DFT results

| Compound | Symmetry | Theory | Remark | Heat of formation [eV/atom] |
|---|---|---|---|---|
| AuCuGa2Te4 | I-42m | SOGGA | - | -0.2 |
| Pt2AgGa2 | P-3m1 | r2SCAN meta-GGA | - | -0.4 |
| rhombohedral WZrTe4 | R3m, No. 160 | r2SCAN meta-GGA | doubtful: it includes the strain energy of another functional's geometry | -0.5 |
| In3AlN2As2 | C2 | DFT (PBEsol) | - | -0.2 |